Calculated properties

* the product complex of the gas-phase ligand exchange WOCl4 + AlH(CH3)2 → WH(O)Cl3 + Al(CH3)2Cl, singlet: ωB97M-V//ωB97X-D3(BJ) (remark: not checked against measurements) H_rel (298 K, separated reactants as zero) -173.4 kJ mol⁻¹
* gas-phase reaction HfI4 + HF → HfFI3 + HI: ωB97M(2)//PBE0-D3(BJ) (remark: not checked against measurements; the barrier from the reactants' complex may be much higher) one-step enthalpic barrier at 298 K, measured from the isolated reactants 15.7 kJ mol⁻¹
* OH-terminated amorphous Al₂O₃ (7.2 OH nm⁻²), C atom (in a molecule with no bond to the surface; bonded to H and 2 C; one of 2 alike) of intact adsorbed pyrrole, surface coverage 0.90 nm⁻²: PBEsol ΔSCF on r2SCAN+rVV10 geometries (remark: one small patch, and a learned potential made the glass; the surface is metastable, as it has a lower form; a bond of the surface opens) C 1s core-level binding energy (CLBE, from the surface's pre-adsorption vacuum level, aligned to one measured peak) 289.16 eV
* 3C-CSi, Pd_Si defect, 1×10²⁰ cm⁻³ of defects in the +2 charge state, neglecting phonon-carrier scattering: r2SCAN + T-matrix and Boltzmann transport (remark: this method missed its lab check on dopants that give free carriers) mean phonon-defect scattering rate at 2 THz (mass perturbation only) 0.64 ns⁻¹, mean phonon-defect scattering rate at 3 THz (mass perturbation only) 4.8 ns⁻¹, mean phonon-defect scattering rate at 4 THz (mass perturbation only) 30 ns⁻¹, mean phonon-defect scattering rate at 6 THz (mass perturbation only) 360 ns⁻¹, mean phonon-defect scattering rate at 8 THz (mass perturbation only) 89 ns⁻¹, mean phonon-defect scattering rate at 12 THz (mass perturbation only) 57 ns⁻¹
* Si–O bond cleavage in Si(OH)₃-OSiH₃ (a cluster model of SiO₂) by OH⁻ in aqueous solution, 1 further explicit water, etchant at 1 mol/L, associative path: PBE0-D3(BJ)/SMD//B3LYP-D4 (remark: this method missed its lab check; with so few waters the separated reactants lie too high, so the etchant seems too reactive) ΔG(separated reactants → reactant complex) at 25 °C -33.3 kJ mol⁻¹, ΔG at 25 °C from the separated reactants to the first transition state (Si–O bond formation with hydrogen transfer) 20.5 kJ mol⁻¹, ΔG(separated reactants → intermediate adduct) at 25 °C -18.7 kJ mol⁻¹, Gibbs free energy change ΔG on going from the separated reactants to the second TS (Si–O scission) at 25 °C 3.1 kJ mol⁻¹, G_rel of the product complex (25 °C, reference: infinitely separated reactants) -37.9 kJ mol⁻¹
* AlEt3 adsorbed on amorphous SiO2 with 4.1 Si-CH3 per nm², coverage 0.69 per nm², reacted: split into AlC4H10 (on O) and C2H5 (on Si), 1 Al-C bond opened: ωB97M-V//r2SCAN+rVV10 (remark: not checked against measurements; one small patch, and a learned potential made the glass; counts from the monomer, though the vapour can be largely dimers; other products may be lower) reactive chemisorption energy, gas-phase reference (negative = exothermic) -1.83 eV
* reduced-density amorphous InGaZnO₄ (ρ = 5.53 g cm⁻³), O atom (bonded to 2 Ga and 1 Zn; 2.87 Å from the defect) at an O vacancy holding one H (charge -1; as H on metal; the missing O was bonded to 1 In and 2 Ga; nearest metals Ga at 1.6 Å, In at 2.3 Å, Ga at 2.6 Å, Zn at 3.5 Å and Ga at 3.5 Å): LAK on r2SCAN geometries (remark: such values missed their lab check; a learned potential made the glass; metals trap two of the electrons, and in HSE06 such forms are almost never as stable as charge +1; includes a lasting rearrangement of the glass) NQCC C_Q for ¹⁷O 4.90 MHz
* amorphous oxide of Ga and Zn in the atomic ratio 2:1, Zn atom (bonded to 4 O; 2.45 Å from the defect) at interstitial H (charge +1; as a hydroxyl; nearest metals Ga at 2.4 Å, Zn at 2.5 Å, Ga at 2.7 Å, Ga at 2.8 Å and Zn at 2.8 Å): r²SCAN (remark: such values missed their lab check; a learned potential made the glass) nuclear quadrupole coupling constant C_Q of ⁶⁷Zn 19.5 MHz, quadrupolar asymmetry 0.75
* clean TiN(100) surface, reaction C2H3O2* + H2O → AcOH + OH* at a full inhibitor layer of acetic acid (bound by AcOH → C2H3O2* + ½ H2; 5.6 per nm²), surface cell area 1.78 nm², p = 10 Pa: transition-state theory on rev-vdW-DF2//r2SCAN+rVV10 (remark: r2SCAN+rVV10 missed its lab check on layers' densities and losses; a higher saddle may lie on the way; the saddle may be that of another motion; the top comes before the co-reactant splits) log10 of the net turnover frequency in s⁻¹ at 150 °C, neglecting competing reactions -10.4, log10 of the net turnover frequency in s⁻¹ at 250 °C, neglecting competing reactions -7.3, log10 of the net turnover frequency in s⁻¹ at 350 °C, neglecting competing reactions -5.3, log10 of the net turnover frequency in s⁻¹ at 450 °C, neglecting competing reactions -4.1
* gas-phase dissociation CH2OMe → HCHO + CH3, parent molecule: methoxymethyl radical: B2GP-PLYP-D3(BJ)//ωB97X-D3(BJ) (remark: not checked against measurements) BDE at 0 K 0.31 eV
* C₂H₅(ads) on Al₃Sc(111), mixed Al–Sc termination, in-plane cell area 1.16 nm²: r2SCAN+rVV10//rev-vdW-DF2 (remark: not checked against measurements) mean reaction energy per adsorbate for forming the adlayer from CH₄(g) and H₂(g), at 7.7 nm⁻² 1.54 eV, mean reaction energy per adsorbate for forming the adlayer from CH₄(g) and H₂(g), at 8.6 nm⁻² 1.71 eV, mean reaction energy per adsorbate for forming the adlayer from CH₄(g) and H₂(g), at 10.3 nm⁻² 1.97 eV
* removal of one hydrogen atom from an isolated SiHClBr molecule to leave SiClBr: B2GP-PLYP-D3(BJ)//ωB97X-D3(BJ) (remark: not checked against measurements) BDE at 0 K 2.00 eV
* TiAl [P4/mmm], coherent twin boundary on (111), under 2% compressive biaxial strain in the plane: r²SCAN (remark: rough) expansion normal to the fault plane -0.01 Å
* *IrH(CO) → *Ir(CO) + *H over Ir(111): harmonic transition-state theory on rev-vdW-DF2 (remark: this method missed its lab check on barriers) log10 of the forward rate constant in s⁻¹ at 200 °C 10.7, log10 of the forward rate constant in s⁻¹ at 300 °C 11.2, log10 of the forward rate constant in s⁻¹ at 400 °C 11.5, log10 of the site-normalized backward rate constant in s⁻¹ at unit coverages, 300 °C 12.1
* isolated neutral Zn–Lu diatomic system, lowest-lying state found, measured from the free-atom dissociation limit: scalar-relativistic Hartree-Fock (remark: not checked against measurements) interaction energy at a separation of 0.8 Å 419.2 eV, interaction energy at a separation of 0.9 Å 250.4 eV, interaction energy at a separation of 1 Å 156.0 eV, interaction energy at a separation of 1.1 Å 99.89 eV, interaction energy at a separation of 1.2 Å 65.00 eV, interaction energy at a separation of 1.3 Å 43.12 eV
* Si₃₆N₂₂C₂₈H₅₄ model of a-SiCN:H at 39 at% H, one HF molecule, energetically preferred site in one glass model, centered 1.76 Å from the nearest atom of the unperturbed network, closest approach H–N at 1.41 Å, guest at rest: r2SCAN+rVV10 (remark: the glass is a bond-switching model; for the intact gas, which may also react with the glass) net AIM charge on the molecule -0.14 e, molecular bond length d 1.064 Å, Δr_max of the host atoms 0.99 Å, energy cost of deforming the glass 0.32 eV
* Si DB (back bonds: 2 Ge, 1 Si) near the HfO₂/SiO₂/Si₀.₇₅Ge₀.₂₅(001) interface (Si₀.₇₅Ge₀.₂₅ pseudomorphic to Si), 0.6 Å into the Si0.75Ge0.25 from interface 4, the lower (001) face of Si0.75Ge0.25 against SiO2, total charge 0, reaction: Si-H + HF → Si-F + H2: r²SCAN (remark: one path at one site in one model; the products have a lower arrangement; not checked against measurements) barrier height for the reverse reaction 1.88 eV, reaction energy ΔEr (EFS − EIS) -0.24 eV
* gaseous NiF3⁺, quintet, cation of: nickel trifluoride: PBE0-D3(BJ)//ωB97X-D3(BJ) (remark: the triplet is spin-contaminated, so the true gap may differ much; a ground state's spin is unsure) electronic energy of the S = 1 state relative to the S = 2 state 0.07 eV
* a C dangling bond (backed by three Si, a C adatom over a second-layer C) near the interface of nitrided SiO2 on the polar faces of 4H-SiC, 0.4 Å into the amorphous SiO2 from interface 1, the Si face, (0001), of 4H-SiC against nitrided SiO2: HISS (remark: one site in one model; the same calculation in HSE06 missed its lab check) spacing of the (q/q−1) and (q+1/q) charge transition levels, U_eff = ε(q/q−1) − ε(q+1/q), at q = 0 0.85 eV
* clean (010)-oriented NiSi surface (Pnma convention, b shorter than a and c), Mo atom (in F5Mo; bonded to 5 F, and to Si and Ni of the surface) of reacted MoF6 (split into F4Mo (on Ni and Si) and 2 × F (on Si)), surface coverage 0.89 nm⁻²: r2SCAN+rVV10 (remark: the thin slab distorts; the surface is metastable, as it has a lower form; other products may be lower) shortest Mo–F bond length 1.85 Å, longest Mo–F bond length 2.39 Å, Mo–Si(surf) bond length 2.51 Å, Mo–Ni(surf) bond length 2.78 Å, perpendicular height above the outermost heavy atom of the adsorbate-free substrate 1.9 Å
* gas-phase dissociative ionization e⁻ + Ta(CH2Ph)Cl4 → TaCl4⁺ + CH2Ph + 2 e⁻: r2SCAN-D4//ωB97X-D3(BJ) (remark: not checked against measurements) 0 K thermochemical limit for the reaction 8.91 eV
* electron-induced heterolytic cleavage SnFBr → SnF⁺ + Br⁻ in the gas phase: PBE0-D3(BJ)//ωB97X-D3(BJ) (remark: not checked against measurements) 0 K thermochemical limit for the reaction 7.52 eV
* F adsorbed on clean AlN(101̄0), coverage 13.0 nm⁻², surface area of 0.93 nm² per cell: r2SCAN+rVV10 (remark: a rebuilt layer, which a real surface needn't reach; not fully relaxed) E_VBM − E_vac for the upper half of the slab -5.69 eV, CBM of the slab's upper half vs. vacuum -4.35 eV
* formation of GeCl₃(OOH) and GeH₃(OH) from H₂O₂ and GeCl₃(OGeH₃) in aqueous solution, in pure water, 1 M undissociated molecules, continuum solvation only: r2SCAN-D4/SMD//B3LYP-D4 (remark: checked against only a few measurements) Gibbs free energy change for the reaction at 25 °C 25.1 kJ mol⁻¹
* rhenium atom replacing zirconium in a free-standing 1T-ZrS₂ monolayer: HSE (remark: such sites, shapes and spins missed their lab check) QB(Re) at q = 0 1.41 e, net magnetic moment from spin at q = -1 2 μB, nearest-neighbor Re–S distance in charge state -1 2.46 Å, QB(Re) at q = -1 1.20 e, net magnetic moment from spin at q = -2 1 μB, nearest-neighbor Re–S distance in charge state -2 2.41 Å
* Ir at an Ta site in a-TaN, site-averaged: r²SCAN (remark: not checked against measurements; a learned potential made the glass; some hops don't start from their lowest state; sites were chosen for an easy hop of the host's atom) migration energy for exchange with a neighbouring Ta vacancy 0.58 eV
* AgSiY [P6̄2m, no. 189], r2SCAN-optimized geometry: PBEsol + Boltzmann transport with a constant relaxation time (remark: the same calculation in r2SCAN missed its lab check on Hall coefficients for a constant mean free path; so anisotropic that a polycrystal's value can lie far from the mean) ordinary low-field Hall coefficient RH for B ∥ a at 295 K (negative for electrons) -38.2 ×10⁻¹⁰ m³/C, low-field ordinary RH (295 K, H ∥ c) 57.4 ×10⁻¹⁰ m³/C, direction-averaged initial slope dρ_H/dB of the ordinary Hall resistivity at 295 K (negative if electron-like) -6.37 ×10⁻¹⁰ m³/C
* fluorinated wurtzite ZnO(0001), with 5.6 bridging F per nm², after replacing 3.7 O per nm² by 2 F each, reaction O(surface) + 2 HF(g) → 2 F(surface) + H2O(g), 1.08 nm² cell: RPBE//r2SCAN+rVV10 (remark: not checked against measurements; the polar slab has an unscreened field) integral reaction energy at this coverage, averaged from zero coverage -1.25 eV, mean ΔE_rxn from 2.8 nm⁻² up to this coverage -1.12 eV
* aqueous cleavage of the Si-Si bond of Si(SiH3)(NH2)(OH)-SiH3 (a cluster model of silicon with nitrogen) by water, associative reaction in pure water with 3 more waters included explicitly: PBE0-D3(BJ)/SMD//B3LYP-D4 (remark: this method missed its lab check; the change with temperature is unreliable) common logarithm of the transition-state theory (TST) rate per bond per second in pure water at 80 °C 1.9, common logarithm of the transition-state theory (TST) rate per bond per second in pure water at 160 °C 2.3
* beta-N₄Si₃ [P6₃/m, no. 176], Ti_Si–Hᵢ center, charge -2, spin 1/2, about Cs symmetry, nucleus: Si with 4 N at 1.63 to 1.76 Å, 3.02 Å from the atom with the most spin, mean of 2 alike: r2SCAN on HSE06 geometries (remark: the isotropic part lacks core polarization) isotropic ²⁹Si hyperfine parameter A_iso -2.60 MHz, silicon-29 dipolar hyperfine coupling constant (A∥ − A_iso)/2 0.75 MHz
* an isolated pair of neutral S and Cd atoms, lowest electronic state found, spin-unrestricted: scalar-relativistic r2SCAN number of spin-up minus spin-down electrons with the atoms 0.6 Å apart 0.00, number of spin-up minus spin-down electrons with the atoms 0.7 Å apart 0.00, number of spin-up minus spin-down electrons with the atoms 0.8 Å apart 0.00, number of spin-up minus spin-down electrons with the atoms 0.9 Å apart 0.00, number of spin-up minus spin-down electrons with the atoms 1 Å apart 0.00, number of spin-up minus spin-down electrons with the atoms 1.1 Å apart 0.00
* wurtzite AlN with Li on 12.5% of the cation sites and Hf on 25% of the cation sites, stress-free, one quasi-random Al30Hf12Li6N48 cell, single domain: LDA (remark: the same calculation in r2SCAN+rVV10 missed its lab check) piezoelectric charge coefficient (d33) 68.6 pm/V, piezoelectric charge coefficient (d31) -23.2 pm/V, piezoelectric charge coefficient (d15) -1.9 pm/V, d33,f of a substrate-clamped film along the c axis 26.13 pm/V